* amorphous Ga-Zn oxide (Ga:Zn = 1:5), O atom (of a hydroxyl; neighbours Zn at 1.98 Å (which has 4 O), Zn at 2.12 Å (4 O), Zn at 2.25 Å (3 O); H at 0.994 Å; 0.99 Å from the defect) at interstitial H (charge -1; as a hydroxyl; nearest metals Zn at 2.5 Å, Zn at 2.5 Å, Zn at 2.8 Å, Zn at 2.9 Å and Ga at 3.0 Å): r2SCAN ΔSCF (remark: a learned potential made the glass; metals trap two of the electrons, and in HSE06 such forms are almost never as stable as charge +1; includes a lasting rearrangement of the glass; without the cell's charged background, about 0.2 eV higher per unit of positive charge) O 1s core-level shift (CLS) from the mean O binding energy in the pristine film 1.63 eV
* HF-treated Si(111) (starting termination of one H per top Si, uptake of 3.5 HF per nm²), recoil ejection of F from the surface, kick along the outward normal to the F atom, which has 1 F-Si bond to the surface and lies 0.28 Å below the highest atom, 1.15 nm² cell at 0 K, one trajectory after a recoil of 4.66 eV, the departing fragment being the kicked atoms with any ligands that hung on them, less any that have broken away: r2SCAN molecular dynamics (remark: may be off, as the trajectory didn't conserve energy well) spin moment integrated in the departing fragment's atomic spheres at 8.06 fs 0.00 μB, spin moment integrated in the departing fragment's atomic spheres at 17.01 fs 0.00 μB, spin moment integrated in the departing fragment's atomic spheres at 36.51 fs 0.00 μB, spin moment integrated in the departing fragment's atomic spheres at 56.01 fs 0.00 μB, spin moment integrated in the departing fragment's atomic spheres at 146.01 fs 0.06 μB, spin moment integrated in the departing fragment's atomic spheres at 285.51 fs 0.06 μB
* hexagonal lanthanum(III) oxide [P-3m1, trigonal], Ti replacing La (Ti_La), net magnetization 1 μB (q = 0), 0 μB (q = -1), metastable geometry for q = -1: HSE (remark: a lower electronic state was found) ΔQ (0/-1) 2.84 amu^½ Å, maximum atomic displacement between charge states 0 and -1 0.14 Å
* polar Pca2₁ phase of ZrO2 with 12.5 cat.% Ti, +2% biaxially strained (001) film, disorder represented by a single Zr28Ti4O64 SQS, concerted polarization flip via Pbcm as the oxygens pass between cations from one side of their plane to the other: GGA-PBEsol (remark: not checked against measurements) ferroelectric switching barrier 135.2 meV per formula unit, energy of the switched state relative to the initial state, with the dopant sites unchanged 0.1 meV per formula unit, spontaneous polarization Ps (half the switched charge along c) 81.3 μC/cm²
* the reaction CH3OH* → CH2OH* + H* on Ru(10-15) precovered with 2.2 tmm per nm², 1.35 nm² cell, tmm: trimethylenemethane: harmonic transition-state theory on optB88-vdW//rev-vdW-DF2 (remark: the same calculation in rev-vdW-DF2 missed its lab check on clean surfaces' barriers; the layer rearranges into a lower form than its reference; the layer has a lower arrangement that the search missed; the barrier may be far too high, as the path may not begin at the reactant's lowest pose; counts from the reactant's rearranged layer; the top may be too high, as its layer is in a higher form than the reactant's; the search may have missed a lower arrangement of the layer) log10 of the forward rate coefficient in s⁻¹ at 200 °C 5.6, log10 of the forward rate coefficient in s⁻¹ at 300 °C 6.7, log10 of the forward rate coefficient in s⁻¹ at 400 °C 7.4, 300 °C reverse rate constant per site at unit coverages, log10(k/s⁻¹) 4.3
* Y atom occupying an Ta site in amorphous Ta4N, average over sites: RPBE on r2SCAN geometries (remark: not checked against measurements; a learned potential made the glass; only 2 sites gave a value; sites were chosen for an easy hop of the host's atom) binding energy of the solute–V_Ta pair at neighbouring sites (positive = bound) 0.89 eV
* Ir [Fm-3m], randomly placed Pt atoms on Ir sites, 25.0 per 100 lattice sites: GGA-PBEsol typical dNN(Pt–Pt) 2.73 Å, typical shortest Pt–Ir distance for each Pt atom 2.71 Å, typical dNN(Ir–Ir) 2.68 Å
* hydroxylated m-HfO2(-111) with 2.3 terminal and 2.3 bridging OH groups per nm², band of the O-H stretch of hydrogen-bonded OH bonded to two Hf (the higher in wavenumber of 2 such; one mode per cell) at the reacting site after the step O-H* + MoOCl4 → O-MoOCl3* + HCl, cell covering 1.3 square nanometres: GGA-PBEsol (remark: not checked against measurements; other bonds also changed, which the equation doesn't show; the product may have lower forms; rough, from few k-points) IR band intensity per simulation cell (sum over both field directions parallel to the surface) 2100 km/mol
* AlH(CH3)2 on Al/Ni-terminated NiAl(110) with preadsorbed Cp (2.4 nm⁻²), 1.64 nm² of surface per periodic cell: RPBE//rev-vdW-DF2 (remark: the same calculation in rev-vdW-DF2 missed its lab check on clean surfaces; the layer rearranges into a higher form than its reference, and a lower one may exist; the search may have missed a lower arrangement of the layer) energy of adsorption (negative = exothermic) -0.57 eV
* HfOsGe [P-62m, hexagonal]: GGA-PBEsol (remark: not checked against measurements; the phonons aren't converged; the lattice has imaginary phonons at 295 K in one or more functionals) ρλ along the a axis at constant λ 37.5 ×10⁻¹⁶ Ω m², c-axis ρ₀λ figure of merit in the constant-mean-free-path approximation 7.26 ×10⁻¹⁶ Ω m², directionally averaged resistivity–mean free path product, constant-λ approximation 15.7 ×10⁻¹⁶ Ω m²
* a Ge dangling bond (backed by three Ge) near the interface of GeO2 on Ge(001), 0.9 Å into the Ge from interface 1, total charge 0, reaction: Ge• + H2O → Ge-OH + H: HISS (remark: one path at one site in one model; the bonds that change differ from those named; the released atom ends up bonded, not free; an end point may not be fully relaxed; may include a change elsewhere in the stack; more than one step, with one saddle converged; the path dips below its end; not checked against measurements) activation energy of the reverse reaction 0.52 eV
* formation of Ni(SiHCl2)Cl from NiCl2 and SiHCl via gas-phase insertion: ωB97M-V//ωB97X-D3(BJ) (remark: this method missed its lab check on activation energies; spin-contaminated; part of the path wasn't followed, so the barrier may be higher) enthalpy of the singlet transition state relative to the separated reactants at 298 K -75.0 kJ/mol
* clean β-Si3N4(0001) surface, band of the rock of CH3 bonded to N (mixed with the antisymmetric deformation of CH3 bonded to N; the highest in wavenumber of 3 such; one mode per cell) at the reacting site after the step SiMe3(NMe2) → SiMe3* + NMe2*, cell covering 1.5 square nanometres: GGA-PBEsol (remark: not checked against measurements; the product may have lower forms; rough, from few k-points) IR band intensity per simulation cell (sum over both field directions parallel to the surface) 26 km/mol
* ordered Ga0.875Al0.125As [F-43m, cubic], Ru in an interstitial position (Ru_i), ordered alloy: r2SCAN with HSE06 band edges (remark: a lower state may be missing; spin-orbit coupling matters here, and is left out; less sure for a partly filled d or f shell) (+/0) level relative to the valence band maximum 0.62 eV, (+/0) level's depth below the conduction band minimum 0.87 eV
* amorphous Al2O3 film with TaN(001) top and bottom electrodes and 4.8 × 10¹⁴ cm⁻² of extra oxygen, Ta atom (bonded to 1 O at 2.02 Å and 5 N at 2.14 to 2.34 Å; bonded to the added O; 4.3 Å into the electrode from the electrode's other outer plane) at interstitial O (3.3 Å into the electrode from the electrode's outer plane) in a stack: PBEsol ΔSCF on r2SCAN geometries (remark: atoms' shifts narrowly missed their lab check; one small model of the interface; the stack has a lower, rebuilt form; includes a wider rearrangement of the stack) ΔBE (Ta 4f, same atom, with defect minus without) 0.06 eV, Ta 4f core-level shift in the initial-state approximation, with respect to the same atom in the absence of the defect 0.07 eV, final-state relaxation contribution to the Ta 4f BE shift vs. the same atom with no defect -0.01 eV
* Hf0.5Zr0.5O2:Tm (Pca2₁, 12.5% cation-site substitution, 3.12% of O sites vacant for charge balance), σ = 0, Hf14Zr14Tm4O62 SQS (one configuration), monodomain, direction 1 = longest axis, direction 3 = +P defined from the fluorite structure: LDA (remark: not checked against measurements) C44 68 GPa, C55 68 GPa, C66 97 GPa
* anatase TiO2 co-doped with 1 Sc and 1 V on Ti sites per 16 formula units, most stable of the configurations tested, unstressed, P1 space group: r2SCAN+rVV10 (remark: not checked against measurements) smallest of the lattice parameters a, b and c 3.782 Å, length of the intermediate cell axis 3.796 Å, longest lattice parameter 9.522 Å, unit-cell volume per formula unit (V/Z) 34.18 Å^3, maximum atomic displacement from ideal positions 0.23 Å
* Mg/Ta co-doped rocksalt GaN with 4.17% Mg and 2.08% Ta on the cation sites, cell and ions relaxed to zero stress, single Ga45Mg2TaN48 SQS cell: GGA-PBEsol (remark: the same calculation in r2SCAN+rVV10 missed its lab check) ΔE relative to wurtzite 760.3 meV per formula unit
* amorphous In-Ga-Zn-O (In:Ga:Zn = 2:2:1), O atom (neighbours Zn at 1.90 Å (which has 3 O), In at 2.05 Å (5 O), Zn at 2.09 Å (4 O)), non-defective cell, melt-quench realization 7, spectrum broadened by 1 eV, photon energies calibrated using the experimental ZnO peak: r2SCAN with half a core hole (remark: not checked against measurements; a learned potential made the glass) X-ray absorption cross-section σ at O K-edge peak 1 of 4 0.92 Mb, O K-edge XANES peak height (absolute cross section, 2nd of 4 peaks) 0.77 Mb, O K-edge NEXAFS cross section at the 3rd of 4 maxima 0.76 Mb, peak absorption cross section σ_peak at the oxygen K edge (4th peak out of 4) 0.49 Mb
* a-SiO2 (4.1 OH/nm²), band of the rock of CH3 bonded to N (the 3rd highest in wavenumber of 3 such; 2 modes per cell) at the reacting site before the step O-H* + (O)2Hf(C5H5)(NMe2)* → (O)3Hf(C5H5)* + HNMe2 (earlier: HfCp(NMe2)3 binds at O-H and loses NMe2 as HNMe2, then the grafted group loses NMe2 as HNMe2 to another O-H), cell covering 1.5 square nanometres: GGA-PBEsol (remark: not checked against measurements; one small patch, and a learned potential made the glass; rough, from few k-points) IR band intensity per simulation cell (sum over both field directions parallel to the surface) 7.4 km/mol
* cubic indium monophosphide [F-43m, cubic], Au replacing In (Au_In), charge +1, spin 3/2, about Td symmetry, nucleus: In with 4 P at 2.56 to 2.57 Å, 8.33 Å from the atom with the most spin, mean of 12 alike: HSE (remark: the ground state is unsure; the isotropic part lacks core polarization) ¹¹⁵In isotropic hyperfine constant -2.03 MHz, ¹¹⁵In anisotropic HF coupling A_aniso (A∥ = A_iso + 2A_aniso) 0.69 MHz
* Ti2N (dititanium nitride) [P42/mnm, tetragonal], S diffusing interstitially, at the rate-limiting saddle point for three-dimensional migration, S adjacent to 6 Ti and 1 N, host N shifted off the lattice sites, while at equilibrium S replaces one N and pushes it out: r²SCAN smallest ħω of the three localized S modes in a rigid host lattice 38 meV, second-lowest of the three local vibrational mode energies of S (host atoms fixed) 43 meV, highest of the three localised-mode energies of sulfur (frozen host) 66 meV
* the gas-phase protolysis CrO2Cl2 + HN(CH3)2 → CrO2(N(CH3)2)Cl + HCl: ωB97M-V//ωB97X-D3(BJ) Eckart tunnelling correction κ for the highest-energy TS at 100 °C 1.2, Eckart tunnelling correction κ for the highest-energy TS at 200 °C 1.1, Eckart tunnelling correction κ for the highest-energy TS at 300 °C 1.1, Eckart tunnelling correction κ for the highest-energy TS at 400 °C 1.1
* MoOCl4 adsorbed on Mo(110) with a precoverage of 10.7 CO nm⁻², 1.12 nm² of surface per periodic cell: rev-vdW-DF2 (remark: a pose with a barely broken bond is lower; an adsorbed state may be short-lived; it may split as it lands) d_Mo–Cl of the adsorbed species 2.30 Å, d_Mo–O of the adsorbed species 1.66 Å
* aqueous conversion of [Hf(C8H4O4)(OH)2(H2O)3] (distorted pentagonal bipyramidal, singlet, ligand bound by 2 carboxyl O) to [Hf(C8H4O4)(OH)2(H2O)2] (octahedral, singlet, ligand bound by 2 carboxyl O), balanced by liquid water; ligand, in any protonation state: phthalate: r2SCAN-D4/SMD//B3LYP-D4 with no outer waters (remark: not checked against measurements) change in standard Gibbs free energy at 25 °C -5.0 kJ/mol
* wurtzite ZnO [P63mc], Ag on Zn's site next to a vacancy of Zn, net spin 1 μB at charge -2 and 0 μB at charge -3: HSE (remark: the pair isn't bound at some charges) (2−/3−) level relative to the valence band maximum 2.36 eV, (2−/3−) level's depth below the conduction band minimum 0.18 eV
* am-InGaZnO4, metal with a share of the trapped electrons at interstitial H (charge -1; with two electrons trapped on metals): LAK on r2SCAN geometries (remark: such values missed their lab check; a learned potential made the glass; some sites may ionize in a larger cell; some sites aren't minima in HSE06; most sites include a lasting rearrangement of the glass; most sites are probably less stable than at charge +1) mean absolute ⁶⁷Zn NQCC (C_Q) across 24 sites where that atom is Zn 23.4 MHz, ⁶⁷Zn C_Q magnitude (min of 24 Zn sites) 13.1 MHz, highest absolute value of C_Q(⁶⁷Zn) across 24 Zn-occupied sites 48.3 MHz, 1σ variation over 24 Zn sites in the unsigned ⁶⁷Zn NMR quadrupolar coupling C_Q 8.6 MHz, ⁶⁷Zn NQCC magnitude abs(C_Q), averaged over the 20 sites where it is bonded to 3 O 23.5 MHz
* CuAu-type In0.5Ga0.5As, Ir replacing Ga (Ir_Ga), ordered phase of the alloy, minimum-energy defect configuration at each q: HSE (remark: the spin is unsure; not checked against measurements) algebraically smallest eigenvalue of Pij, the elastic dipole tensor, in the 0 charge state (positive if the crystal expands) -4.8 eV, middle principal value of the elastic dipole tensor Pij at q = 0 (positive = expands the crystal) 0.1 eV, P1 in the 0 charge state (elastic dipole principal values ordered P1 ≥ P2 ≥ P3, positive for dilatation of the crystal) 0.1 eV
* amorphous indium-gallium oxide (3:1 In:Ga), In atom (bonded to 6 O; 2.79 Å from the defect) at interstitial H (charge -1; as a hydroxyl; nearest metals Ga at 2.4 Å, In at 2.6 Å, In at 2.7 Å, In at 2.8 Å and In at 2.9 Å): HSE06 on r2SCAN geometries (remark: such values missed their lab check, which had only other elements; a learned potential made the glass; metals trap two of the electrons, and in HSE06 such forms are almost never as stable as charge +1; includes a lasting rearrangement of the glass) quadrupole coupling constant C_Q of ¹¹⁵In 151 MHz
* InAl3P4 [P-43m], Sn on P's site, an ordered alloy: DD-RSH-CAM (remark: this method missed its lab check on levels) PL band width W(300 K) for electron capture by the 0 state 0.31 eV
* one excess Ni atom in amorphous Si-rich silicon nitride (SiN) hydrogenated to 13 at.% H, charge state 0, averaged over the lowest-energy site in each cell: HSE06 on r2SCAN geometries (remark: not checked against measurements; the glass is a bond-switching model; the glass settled further in some cells) solution energy referenced to the isolated Ni atom -2.72 eV
* reaction of SnH3Cl with H2 to form SnH4 and HCl in the gas phase: r2SCAN-D4//ωB97X-D3(BJ) (remark: the same calculation in ωB97M-V missed its lab check on activation energies) activation enthalpy at 298 K relative to the separated reactants on the singlet surface 174.3 kJ/mol